DFT results

Task: estimate the r2SCAN+rVV10 result for the reaction MoCl5 → MoCl4* + Cl* at a full inhibitor layer of benzenethiol (bound by PhSH → C6H5S* + ½ H2; 2.8 per nm²), less one molecule per cell, on clean TiN(100) surface (1.78 nm² surface unit cell) (remark: an unconfirmed saddle; the inhibitors move aside, over an unknown barrier).
Answer: reacting Mo-Cl distance at the transition state 3.57 Å, reacting Mo-Ti distance at the transition state 2.83 Å and reacting Cl-Ti distance at the transition state 2.41 Å

Task: estimate the r2SCAN+rVV10 result for the reaction MoO2Cl2 → MoO2Cl* + Cl* at a full inhibitor layer of aniline (bound by aniline → aniline*; 1.8 per nm²), less one molecule per cell, on clean Pt(111) (1.67 nm² surface unit cell).
Answer: reacting Mo-Cl distance at the transition state 3.56 Å, reacting Mo-Pt distance at the transition state 2.45 Å and reacting Cl-Pt distance at the transition state 3.22 Å

Q: What does r2SCAN+rVV10 give for the reaction MoCl5 → MoCl4* + Cl* at a full inhibitor layer of phenol (bound by phenol → C6H5O* + ½ H2; 2.6 per nm²) on clean Mo(110) (1.54 nm² surface unit cell)?
A: The smaller reactive Mo-Cl separation at the transition state is 2.55 Å and the larger reactive Mo-Cl separation at the transition state is 3.10 Å.

Task: estimate the r2SCAN+rVV10 result for the reaction MoO2Cl2 → MoO2Cl* + Cl* at a full inhibitor layer of 3-hexyne (bound by hexyne → C6H9* + ½ H2; 3.4 per nm²), less one molecule per cell, on clean W(110) (1.48 nm² surface unit cell) (remark: an unconfirmed saddle).
Answer: reacting Mo-Cl distance at the transition state 2.46 Å, reacting Mo-W distance at the transition state 2.77 Å and reacting Cl-W distance at the transition state 3.16 Å